| Crystal | Symmetry | System | Theory | Remark | ΔE_sub [eV] |
|---|---|---|---|---|---|
| In3GaAs2Sb2 | Pmm2 | point defect Al_In (site 2 of 2), 1 in 12 | PET-OMat-S (machine-learned potential) | - | -0.22 |
| As5Te7I | P1 | point defect Se_As (site 1 of 5), 1 in 10 | MACE-MPA-0+D3(BJ) (machine-learned potential) | - | 0.27 |
| famatinite Cu3SbS4 | - | point defect Ge_S, 1 in 16 | GGA-PBEsol | - | 1.29 |
| Sr3Cu2O7 | I4/mmm | Ba substituting for Sr (9-fold site), 1 in 12 | PET-OMAD-S (machine-learned potential) | - | 0.50 |
| intermetallic Zr5Pt3 | P63/mcm | point defect Mo_Zr (8-fold site), 1 in 20 | r2SCAN meta-GGA | - | 0.41 |
| η-Nb3Cr3C | - | point defect W_Cr (6-fold site), 1 in 12 | r2SCAN meta-GGA | - | -0.20 |
| BaAuO2 (barium gold oxide) | P63/mmc | point defect S_O, 1 in 16 | SevenNet-l3i5 (machine-learned potential) | - | 1.48 |
| intermetallic YRh3Cu2 | P6/mmm | point defect Hf_Y, 1 in 6 | vdW-DF3-opt2 | doubtful: it includes the strain energy of another functional's geometry | 1.47 |